{"compound": "ordered Ga0.5Al0.5P(001) surface", "space_group": "P2_1/m", "system": "19.3 Å film", "method": "GGA-PBEsol", "ionization energy [eV]": 4.81}
{"compound": "Pt2 Se8 Sn1 Ti1", "space_group": "Cm", "system": "sheet, 3 layers", "method": "mBEEF", "remark": "doubtful: the reference from which the result counts may be unsound", "ionization energy [eV]": 5.75}
{"compound": "Bi5 S4 Sb1 Te5", "space_group": "Cm", "system": "sheet, 1 layer", "method": "r2SCAN meta-GGA", "ionization energy [eV]": 5.95}
{"compound": "Al4 In1 N2 P3(11-20) surface", "space_group": "R3m", "system": "5.5 Å film", "method": "HSE06 hybrid DFT", "ionization energy [eV]": 5.76}
{"compound": "Al1 O6 Sc1 Y2(010) surface", "space_group": "P2_1/c", "system": "5.5 Å film", "method": "HSE12", "ionization energy [eV]": 7.00}
{"compound": "Al1 As1 Ca1 O1(11-20) surface", "space_group": "P6_3mc", "system": "9.7 Å film", "method": "r2SCAN meta-GGA", "ionization energy [eV]": 4.84}
{"compound": "Be2H3BO5", "space_group": "P1", "system": "sheet, 1 layer", "method": "HSE12s", "remark": "doubtful", "ionization energy [eV]": 5.66}
{"compound": "Cs2LaAgI6", "system": "(10-10) film, about 7 Å thick, with Cl for the outermost I", "method": "PBEsol+D3(BJ)", "ionization energy [eV]": 5.07}
{"compound": "ordered AlAs0.5Sb0.5(11-20) surface", "space_group": "P3m1", "system": "8.3 Å film", "method": "HSE06 hybrid DFT", "ionization energy [eV]": 5.53}
{"compound": "Ba2 O8 Si3(001) surface", "space_group": "P2_1/c", "system": "13.9 Å film", "method": "vdW-DF2", "ionization energy [eV]": 3.89}
{"compound": "S2 Te1 Zn3(10-10) surface", "space_group": "P6_3mc", "system": "10.3 Å film", "method": "optPBE-vdW", "ionization energy [eV]": 4.72}
{"compound": "Cd2 Mn3 O8(110) surface", "space_group": "C2/m", "system": "10.0 Å film", "method": "HSE06 hybrid DFT", "remark": "not the ground state", "ionization energy [eV]": 6.91}
{"compound": "Au1 Rb1 S2 Se1(100) surface", "space_group": "C2/c", "system": "12.1 Å film", "method": "sX-LDA", "ionization energy [eV]": 5.40}
{"compound": "WMo2Se3Te3", "system": "neutral Se-on-Te antisite (next to 2 Mo and 1 W) in a sheet, 27-atom cell", "method": "GGA-PBEsol", "remark": "doubtful", "ionization energy [eV]": 4.97}
{"compound": "F1 Fe1 O3 Te1(001) surface", "space_group": "P2_1/c", "system": "18.5 Å film", "method": "r2SCAN+rVV10", "remark": "not the ground state", "ionization energy [eV]": 5.95}
{"compound": "B1 Ga2 P3(11-20) surface", "space_group": "P3m1", "system": "7.3 Å film", "method": "r2SCAN meta-GGA", "ionization energy [eV]": 5.60}